ScTi2Co3 (#123)
functional: r²SCAN
elastic modulus c11: 261 GPa
elastic modulus c12: 80.0 GPa
elastic modulus c13: 80.8 GPa
elastic modulus c33: 263 GPa
elastic modulus c44: 82.0 GPa
elastic modulus c66: 82.8 GPa

ScAg3In (#63)
functional: r²SCAN
3d orbital population per Sc atom (occupied states): 1.9
centroid of the occupied Sc 3d PDOS (E_F = 0): -2.02 eV
4d orbital population per Ag atom (occupied states): 9.8
centroid of the occupied Ag 4d PDOS (E_F = 0): -5.37 eV
5s orbital population per In atom (occupied states): 1.3
centroid of the occupied In 5s PDOS (E_F = 0): -6.34 eV

Gd6NiTe2 (#189)
functional: r2SCAN+rVV10
plasma frequency: 2.25 eV
v_F,rms: 2.86 ×10⁵ m/s
resistivity–mean free path product (ρλ): 30.8 ×10⁻¹⁶ Ω m²
smallest principal plasma frequency: 1.12 eV
maximum Drude plasma frequency: 3.56 eV
figure of merit ρλ along the optimal transport axis: 13.1 ×10⁻¹⁶ Ω m²

PdCu14As (#38)
functional: r²SCAN
average atomic basin volume of palladium from Bader analysis: 15.1 Å3
average atomic basin volume of copper from Bader analysis: 11.5 Å3
average atomic basin volume of arsenic from Bader analysis: 15.4 Å3

MnPt8Zn2 (#12)
functional: r²SCAN
⟨q_Bader⟩(Mn): 1.12 e
⟨q_Bader⟩(Pt): -0.32 e
⟨q_Bader⟩(Zn): 0.73 e

La2GeSi (#38)
functional: r²SCAN
average atomic basin volume of lanthanum from Bader analysis: 25.2 Å3
average atomic basin volume of germanium from Bader analysis: 27.8 Å3
average atomic basin volume of silicon from Bader analysis: 27.1 Å3

Ni2Sc3B2N3 (#139)
functional: r²SCAN
volume-normalized absorption cross section of a small nanosphere in water (400–700 nm): 13 μm²/μm³
volume-normalized absorption cross section of a small nanosphere in water (700–1350 nm): 14 μm²/μm³

Mo2MnB2 (#127)
functional: r²SCAN
electric field gradient V_zz at Mo: 1.37 ×10²¹ V/m²
quadrupole asymmetry parameter for molybdenum: 0.60
abs(C_Q) for Mo: 0.730 MHz
maximum molybdenum nuclear quadrupole resonance (NQR) frequency: 0.207 MHz
electric field gradient V_zz at Mn: -2.23 ×10²¹ V/m²
quadrupole asymmetry parameter for manganese: 0.44